According to r²SCAN, Ag4(SO4)Te (P2_13) (remark: signs depend on the cell's orientation) has a piezoelectric stress coefficient (e14) of -0.04 C/m².
At the r²SCAN level, BaGaON (Pca2_1) (remark: signs depend on the cell's orientation) shows a piezoelectric stress coefficient (e15) of 0.48 C/m², a piezoelectric stress coefficient (e24) of 0.28 C/m², a piezoelectric stress coefficient (e31) of 0.08 C/m², a piezoelectric stress coefficient (e32) of 0.39 C/m² and a piezoelectric stress coefficient (e33) of -0.29 C/m².
According to r²SCAN, CaAu2F8 (I422) (remark: signs depend on the cell's orientation) has a piezoelectric stress coefficient (e14) of -0.01 C/m².
At the r²SCAN level, Cd2Si2AsP3 (C2) (remark: signs depend on the cell's orientation) shows a piezoelectric stress coefficient (e34) of 0.08 C/m² and a piezoelectric stress coefficient (e36) of 0.13 C/m².
According to r²SCAN, c-Na3PSe4 (remark: signs depend on the cell's orientation) has a piezoelectric stress coefficient (e14) of -0.85 C/m².
According to r2SCAN and PBEsol+U, FeGa2Se4 (P-42m) (remark: signs depend on the cell's orientation) has a piezoelectric stress coefficient (e14) of 0.02 C/m² and a piezoelectric stress coefficient (e36) of -0.11 C/m².
At the r2SCAN and PBEsol+U level, La3AlCrS7 (P2_1) (remark: signs depend on the cell's orientation) shows a piezoelectric stress coefficient (e14) of 0.11 C/m², a piezoelectric stress coefficient (e16) of 0.08 C/m², a piezoelectric stress coefficient (e21) of 0.47 C/m², a piezoelectric stress coefficient (e22) of -1.04 C/m², a piezoelectric stress coefficient (e23) of 0.30 C/m² and a piezoelectric stress coefficient (e25) of -0.02 C/m².
At the r2SCAN+rVV10 and r2SCAN level, MgCd3Te4 (Amm2) (remark: signs depend on the cell's orientation) shows a piezoelectric stress coefficient (e15) of 0.10 C/m², a piezoelectric stress coefficient (e24) of -0.11 C/m², a piezoelectric stress coefficient (e31) of 0.11 C/m², a piezoelectric stress coefficient (e32) of -0.11 C/m² and a piezoelectric stress coefficient (e33) of -0.01 C/m².
According to r2SCAN+rVV10 and r2SCAN, Ag3TaS4 (P-43m) (remark: signs depend on the cell's orientation) has a piezoelectric stress coefficient (e14) of -0.03 C/m².
At the r²SCAN level, high-temperature BaGeO3 (remark: signs depend on the cell's orientation) shows a piezoelectric stress coefficient (e14) of -0.02 C/m², a piezoelectric stress coefficient (e25) of -0.01 C/m² and a piezoelectric stress coefficient (e36) of -0.17 C/m².
At the r²SCAN level, SrSi7P10 (P1) (remark: signs depend on the cell's orientation) shows a piezoelectric stress coefficient (e21) of 0.04 C/m², a piezoelectric stress coefficient (e22) of 0.31 C/m², a piezoelectric stress coefficient (e23) of -0.04 C/m², a piezoelectric stress coefficient (e24) of 0.10 C/m², a piezoelectric stress coefficient (e25) of -0.02 C/m² and a piezoelectric stress coefficient (e26) of 0.24 C/m².
According to r2SCAN+rVV10 and r2SCAN, YBiTe3 (R3m) (remark: signs depend on the cell's orientation) has a piezoelectric stress coefficient (e15) of 0.37 C/m², a piezoelectric stress coefficient (e22) of 0.53 C/m², a piezoelectric stress coefficient (e31) of 0.48 C/m² and a piezoelectric stress coefficient (e33) of 0.89 C/m².
At the r2SCAN+rVV10 and r2SCAN level, Li3VO4·8H2O (P1) (remark: signs depend on the cell's orientation) shows a piezoelectric stress coefficient (e31) of -0.03 C/m², a piezoelectric stress coefficient (e32) of -0.02 C/m², a piezoelectric stress coefficient (e33) of -0.07 C/m², a piezoelectric stress coefficient (e34) of -0.06 C/m², a piezoelectric stress coefficient (e35) of 0.06 C/m² and a piezoelectric stress coefficient (e36) of 0.01 C/m².
According to r²SCAN, KGe3TaO9 (P-6c2) (remark: signs depend on the cell's orientation) has a piezoelectric stress coefficient (e22) of -0.06 C/m².
According to r2SCAN+rVV10 and r2SCAN, InGaTe3 (Cc) (remark: signs depend on the cell's orientation) has a piezoelectric stress coefficient (e31) of -0.09 C/m², a piezoelectric stress coefficient (e32) of -0.08 C/m², a piezoelectric stress coefficient (e33) of 0.02 C/m² and a piezoelectric stress coefficient (e35) of 0.02 C/m².
According to r²SCAN, chalcopyrite MgGeAs2 (remark: signs depend on the cell's orientation) has a piezoelectric stress coefficient (e14) of 0.06 C/m² and a piezoelectric stress coefficient (e36) of 0.06 C/m².
At the r²SCAN level, BeSiAsP (Cc) (remark: signs depend on the cell's orientation) shows a piezoelectric stress coefficient (e31) of 0.15 C/m², a piezoelectric stress coefficient (e32) of -0.15 C/m², a piezoelectric stress coefficient (e33) of 0.00 C/m² and a piezoelectric stress coefficient (e35) of -0.01 C/m².
According to r²SCAN, MgAl2TiO6 (R3) (remark: signs depend on the cell's orientation) has a piezoelectric stress coefficient (e11) of -0.55 C/m², a piezoelectric stress coefficient (e14) of 0.32 C/m², a piezoelectric stress coefficient (e15) of -0.24 C/m², a piezoelectric stress coefficient (e22) of -0.08 C/m², a piezoelectric stress coefficient (e31) of 0.09 C/m² and a piezoelectric stress coefficient (e33) of 0.73 C/m².
At the r²SCAN level, RbLiMoO4 (Cc) (remark: signs depend on the cell's orientation) shows a piezoelectric stress coefficient (e31) of -0.13 C/m², a piezoelectric stress coefficient (e32) of -0.11 C/m², a piezoelectric stress coefficient (e33) of 0.24 C/m² and a piezoelectric stress coefficient (e35) of 0.12 C/m².
According to r²SCAN, Ca2BiO2(AsO4) (Cmc21) (remark: signs depend on the cell's orientation) has a piezoelectric stress coefficient (e15) of -0.06 C/m², a piezoelectric stress coefficient (e24) of -0.19 C/m², a piezoelectric stress coefficient (e31) of 0.06 C/m², a piezoelectric stress coefficient (e32) of 0.50 C/m² and a piezoelectric stress coefficient (e33) of -0.07 C/m².
According to r2SCAN+rVV10 and r2SCAN, Th3P4-type Th3Sb4 (remark: signs depend on the cell's orientation) has a piezoelectric stress coefficient (e14) of -0.29 C/m².
According to r²SCAN, PtSnTe (P2_13) (remark: signs depend on the cell's orientation) has a piezoelectric stress coefficient (e14) of 0.09 C/m².
At the r²SCAN level, Ag3AuS2 (R32) (remark: signs depend on the cell's orientation) shows a piezoelectric stress coefficient (e11) of 0.10 C/m² and a piezoelectric stress coefficient (e14) of 0.08 C/m².
According to r²SCAN, CsZn2(BO3)Cl2 (R32) (remark: signs depend on the cell's orientation) has a piezoelectric stress coefficient (e11) of 0.12 C/m² and a piezoelectric stress coefficient (e14) of -0.01 C/m².
At the r2SCAN+U and HSE06 level, Bi6FeNb3O18 (P1) (remark: signs depend on the cell's orientation) shows a piezoelectric stress coefficient (e11) of 0.38 C/m², a piezoelectric stress coefficient (e12) of -0.26 C/m², a piezoelectric stress coefficient (e13) of 0.56 C/m², a piezoelectric stress coefficient (e14) of -0.32 C/m², a piezoelectric stress coefficient (e15) of -0.19 C/m² and a piezoelectric stress coefficient (e16) of -4.05 C/m².
According to r²SCAN, HfZr3O8 (P1) (remark: signs depend on the cell's orientation) has a piezoelectric stress coefficient (e31) of -0.03 C/m², a piezoelectric stress coefficient (e32) of -0.07 C/m², a piezoelectric stress coefficient (e33) of -0.04 C/m², a piezoelectric stress coefficient (e34) of 0.30 C/m², a piezoelectric stress coefficient (e35) of 0.01 C/m² and a piezoelectric stress coefficient (e36) of 0.02 C/m².
At the r²SCAN level, tetragonal Cu2S (remark: signs depend on the cell's orientation) shows a piezoelectric stress coefficient (e14) of -0.07 C/m².
At the r2SCAN+rVV10 and r2SCAN level, Mg2CdZnSe4 (I-42m) (remark: signs depend on the cell's orientation) shows a piezoelectric stress coefficient (e14) of -0.19 C/m² and a piezoelectric stress coefficient (e36) of -0.21 C/m².
At the r²SCAN level, Ba2Ge5Si3O18 (P-6) (remark: signs depend on the cell's orientation) shows a piezoelectric stress coefficient (e11) of 0.06 C/m² and a piezoelectric stress coefficient (e22) of 0.01 C/m².
At the r2SCAN+rVV10 and r2SCAN level, AgInGa4Te8 (C2) (remark: signs depend on the cell's orientation) shows a piezoelectric stress coefficient (e14) of 0.01 C/m², a piezoelectric stress coefficient (e16) of 0.05 C/m², a piezoelectric stress coefficient (e21) of 0.10 C/m², a piezoelectric stress coefficient (e22) of -0.03 C/m², a piezoelectric stress coefficient (e23) of -0.09 C/m² and a piezoelectric stress coefficient (e25) of 0.01 C/m².
According to r2SCAN+U and HSE06, NiFeV4O12 (C2) (remark: signs depend on the cell's orientation) has a piezoelectric stress coefficient (e14) of 0.02 C/m², a piezoelectric stress coefficient (e16) of 0.04 C/m², a piezoelectric stress coefficient (e21) of 0.03 C/m², a piezoelectric stress coefficient (e22) of 0.04 C/m², a piezoelectric stress coefficient (e23) of -0.01 C/m² and a piezoelectric stress coefficient (e25) of 0.06 C/m².
At the r²SCAN level, Cu4SnP10 (R3m) (remark: signs depend on the cell's orientation) shows a piezoelectric stress coefficient (e15) of 0.09 C/m², a piezoelectric stress coefficient (e22) of -0.13 C/m², a piezoelectric stress coefficient (e31) of 0.31 C/m² and a piezoelectric stress coefficient (e33) of 0.14 C/m².